First-principles data

compound  case  theory  remark  result
OH-covered amorphous SiO2 (4.1 nm⁻²)  etch step (*O)SiF3 + HCl(g) → *OH + SiClF3(g) (HCl breaking the last Si-O back bond; once the site has reacted with 2 HF), 1.45 nm² cell, Si site starting with 1.57, 1.57 and 1.57 Å bonds to F and one 1.59 Å bond to O  transition-state theory on ωB97M-V//r²SCAN+rVV10  r2SCAN+rVV10 missed its lab check on barriers; one patch of a glass that a learned potential made; one site of one small amorphous model; the surface is metastable, as it has a lower form  log10 of the rate of passing over the activation barrier in s⁻¹ per available site, gas reactant at 1 Torr, 25 °C -15.5; log10 of the rate of passing over the activation barrier in s⁻¹ per available site, gas reactant at 1 Torr, 250 °C -8.0; log10 of the rate of passing over the activation barrier in s⁻¹ per available site, gas reactant at 1 Torr, 600 °C -4.0; log10 k (k in s⁻¹) at 25 °C, starting from the adsorbed state -13.0; log10 k (k in s⁻¹) at 250 °C, starting from the adsorbed state -2.2; log10 k (k in s⁻¹) at 600 °C, starting from the adsorbed state 3.5
clean Si0.5Ge0.5(001)-2×1, strained to the lattice of Si (−2.0%)  reaction GeH4(g) → GeH3* + H* (dissociative adsorption) at the two atoms of one dimer (bare Si and bare Si), 2.36 nm² cell  transition-state theory on rev-vdW-DF2//r²SCAN+rVV10  r2SCAN+rVV10 missed its lab check on barriers; one random arrangement of the alloy  log10 of the gas-surface reaction rate in s⁻¹ per free site at a reactant gas pressure of 1 Torr and 400 °C 1.7; log10 of the gas-surface reaction rate in s⁻¹ per free site at a reactant gas pressure of 1 Torr and 600 °C 2.0; log10 of the gas-surface reaction rate in s⁻¹ per free site at a reactant gas pressure of 1 Torr and 800 °C 2.3; log10 of the gas-surface reaction rate in s⁻¹ per free site at a reactant gas pressure of 1 Torr and 1000 °C 2.5; log10 k (s⁻¹) for barrier crossing from the adsorbed state, 400 °C 8.4; log10 k (s⁻¹) for barrier crossing from the adsorbed state, 600 °C 9.3
H-passivated Si(001)-(2×1) with rebonded SB step edges  reaction Si2H6(g) + H* → SiH3* + SiH4(g) (exchange with a surface group; the molecule's Si atom gives one of its own H atoms to the leaving group, and takes the surface's) at a surface Si atom that is rebonded to a step, 4.73 nm² supercell  transition-state theory on ωB97M-V//r²SCAN+rVV10 with a CCSD(T) cluster correction  not checked against measurements  log10 of the gas-surface reaction rate in s⁻¹ per free site at a reactant gas pressure of 1 Torr and 400 °C -8.9; log10 of the gas-surface reaction rate in s⁻¹ per free site at a reactant gas pressure of 1 Torr and 600 °C -6.2; log10 of the gas-surface reaction rate in s⁻¹ per free site at a reactant gas pressure of 1 Torr and 800 °C -4.5; log10 of the gas-surface reaction rate in s⁻¹ per free site at a reactant gas pressure of 1 Torr and 1000 °C -3.2; log10 k (s⁻¹) for barrier crossing from the adsorbed state, 400 °C -2.1; log10 k (s⁻¹) for barrier crossing from the adsorbed state, 600 °C 1.3
β-Si3N4(0001) with 6.0 NH2 and 6.0 NH per nm²  reaction N-HfCl3* + N2H4 → N-HfCl2(NHNH2)* + HCl (co-reactant's ligand exchange; following N-H* + HfCl4 → N-HfCl3* + HCl; the grafted Hf is bonded to one N and three NH2 of the surface), 1.50 nm² cell  transition-state theory on RPBE//r²SCAN+rVV10  r2SCAN+rVV10 missed its lab check on barriers; a higher saddle may lie on the way; the products lie above the transition state  log10 of the gas-surface reaction rate in s⁻¹ per free site at a reactant gas pressure of 1 Torr and 100 °C -17.0; log10 of the gas-surface reaction rate in s⁻¹ per free site at a reactant gas pressure of 1 Torr and 200 °C -13.3; log10 of the gas-surface reaction rate in s⁻¹ per free site at a reactant gas pressure of 1 Torr and 300 °C -10.9; log10 of the gas-surface reaction rate in s⁻¹ per free site at a reactant gas pressure of 1 Torr and 400 °C -9.2
clean Ge(001)-(2×1) under +1.5% biaxial strain  reaction Si2H6(g) → Si2H5* + H* (dissociative adsorption) at the two atoms of one dimer (bare Ge and bare Ge), 2.64 nm² supercell  transition-state theory on HSE06-D3(BJ)//r²SCAN+rVV10  r2SCAN+rVV10 missed its lab check on barriers  log10 of the gas-surface reaction rate in s⁻¹ per free site at a reactant gas pressure of 1 Torr and 300 °C 2.6; log10 of the gas-surface reaction rate in s⁻¹ per free site at a reactant gas pressure of 1 Torr and 400 °C 2.4; log10 of the gas-surface reaction rate in s⁻¹ per free site at a reactant gas pressure of 1 Torr and 500 °C 2.3; log10 k (s⁻¹) for barrier crossing from the adsorbed state, 300 °C 7.2; log10 k (s⁻¹) for barrier crossing from the adsorbed state, 400 °C 7.9; log10 k (s⁻¹) for barrier crossing from the adsorbed state, 500 °C 8.5